HSE run on CuPb₂As₃ in Cc, +3% biaxial strain in the (010) plane, other dimensions held finished: N(E) within ~0.4 eV of E_F = 0.149 states/eV per atom, E(ε) − E(0) = 18.29 meV per atom, average of the two in-plane principal stresses (tension taken as positive) = 3.327 GPa